First-principles data

Q: What does DFT-r2SCAN give for Cl at the Σ19(331)[1-10] STGB in fcc Cu (Cu-site substitution in the boundary plane, coverage one solute per 1.11 nm²) (remark: this method missed its lab check)?
A: The dopant or impurity segregation energy, bulk Cu substitutional site as zero (negative if trapped) is -1.02 eV.

Q: What does DFT-r2SCAN give for manganese at the coincidence-lattice interface of copper (111) with the nitrogen-terminated (0001) face of WC-type TaN (on the most loosely packed Cu site, 0.66 nm²/solute, 4:3 matched surface cells, rotated 30°, TaN strained by -0.6%/-0.6%) (remark: not checked against measurements; an idealized interface, with no sites tried inside the TaN)?
A: The dopant or impurity segregation energy, bulk Cu substitutional site as zero (negative if trapped) is 0.00 eV.

Task: estimate the DFT-PBEsol result for Mn at the coincidence interface of Cu(001) with TiN(001) (one solute atom per 0.83 nm², matched at 13:9 surface cells, rotated by 33.7°, TiN strained by 1.5% and 1.5%) (remark: not checked against measurements; an idealized interface, with no sites tried inside the TiN).
Answer: E_seg,min (from a bulk Cu substitutional site, negative if bound) -0.53 eV

Q: What does DFT-r2SCAN give for Bi at the coincidence interface of Cu(111) with β-Si3N4(0001) (one solute atom per 0.50 nm², matched at 9:1 surface cells, rotated by 0°, Si3N4 strained by -0.3% and -0.3%) (remark: not checked against measurements; an idealized interface, with no sites tried inside the Si3N4)?
A: The E_seg,min (from a bulk Cu substitutional site, negative if bound) is -0.95 eV.